tetragonal Fe$_3$Ni$_2$Cu$_3$ (P4/mmm, No. 123)
functional: r²SCAN
ΔH$_f$: -0.02 eV per atom

Y6Bi5Te7 (Pccm)
functional: r²SCAN+rVV10
ΔH$_f$: -1.24 eV per atom

tetragonal Mn$_3$Ta$_2$O$_8$ (I4$_1$/a, No. 88)
functional: r²SCAN
ΔH$_f$: -2.58 eV per atom

CoRh3O6 (R3)
functional: r²SCAN
ΔH$_f$: -0.98 eV per atom